{"compound": "Hf2ZrSnSe8", "space_group": "P2/m", "system": "substitutional S on the Se site (site 2 of 4), 1 out of 16", "method": "HSE06+D3(BJ)", "remark": "doubtful: it includes the strain energy of another functional's geometry", "substitution energy E_sub [eV]": -0.47}
{"compound": "2H-barium nickelate", "system": "substitutional Nb on the Ni site, 1 out of 6", "method": "mTASK", "total spin magnetic moment of the cell [μB]": 1, "maximum local spin moment [μB]": 0.502}
{"compound": "SrMg6Al2", "space_group": "P4/mmm", "system": "neutral N interstitial, 72-atom cell", "method": "r²SCAN", "electronic density of states near the Fermi level (within about 0.4 eV) [states/eV per atom]": 0.415}
{"compound": "purple plague (AuAl2)", "space_group": "Fm-3m", "system": "Bi substituting for Al, 1 in 32", "method": "PET-OMat-S (machine-learned potential)", "substitution energy E_sub [eV]": 1.42}
{"compound": "Ir2RhGa4", "space_group": "I4/mmm", "system": "substitutional Ag on the Rh site, 1 out of 4", "method": "HSE06", "electronic density of states near the Fermi level (within about 0.4 eV) [states/eV per atom]": 0.327}
{"compound": "Au2Sn2Sb", "space_group": "Cmc21", "system": "(010) surface, 18.8 Å film", "method": "HSE12s", "remark": "doubtful: it includes the strain energy of another functional's geometry", "E_surf [J/m2]": 0.50}
{"compound": "La3ZnO6", "space_group": "Cmc2_1", "system": "neutral missing La atom (site 1 of 2), 40-atom simulation cell", "method": "r²SCAN", "average nearest-neighbor outward relaxation at the defect site [Å]": 0.440, "maximum host-atom displacement Δr_max [Å]": 1.182}
{"compound": "Na2Ga2GeSe6", "space_group": "Fdd2", "system": "substitutional In on the Ge site, 1 out of 4", "method": "r²SCAN", "remark": "doubtful: the moment doesn't fit the electron count, so bands are partly filled on this k-mesh", "total spin magnetic moment of the cell [μB]": 0.571, "maximum local spin moment [μB]": 0.084}
{"compound": "Nb3Al5", "space_group": "P4/mmm", "system": "substitutional Pb on the Al site (next to 6 Al and 6 Nb), 1 out of 20", "method": "LDA", "electronic density of states near the Fermi level (within about 0.4 eV) [states/eV per atom]": 0.493}
{"compound": "PbCd3S4", "space_group": "Pm", "system": "neutral missing Cd atom (site 1 of 3), 32-atom simulation cell", "method": "LDA", "calculated largest gap near E_F [eV]": 0.354, "calculated occupied-unoccupied gap [eV]": 0.000}
{"compound": "CaAg2SiSe4", "space_group": "I222", "method": "TASK", "electron effective mass m* [mₑ]": 0.27}
{"compound": "EuFe2Si2", "space_group": "I4/mmm", "method": "PBEsol", "remark": "doubtful", "net spin moment [μB per atom]": 1.16}
{"compound": "half-Heusler ZrNiGe", "space_group": "F-43m", "system": "(110)-oriented surface, 4.1 Å thick film", "method": "vdW-DF", "remark": "doubtful: it includes the strain energy of another functional's geometry", "E_surf [J/m2]": 1.87}
{"compound": "NiAgAl3", "space_group": "P3m1", "system": "neutral Ag vacancy, 45-atom cell", "method": "PBEsol", "electronic density of states near the Fermi level (within about 0.4 eV) [states/eV per atom]": 0.226}
{"compound": "Ga5As4Sb", "space_group": "I-4", "method": "r²SCAN", "heat of formation [eV/atom]": -0.40}
{"compound": "La6InSn2", "space_group": "P-62m", "system": "(10-10)-oriented surface, 15.0 Å thick film", "method": "r²SCAN", "mean distance to the closest neighbouring atom [Å]": 3.253, "film thickness (nucleus to nucleus) [Å]": 13.04, "shortest interatomic distance [Å]": 3.168}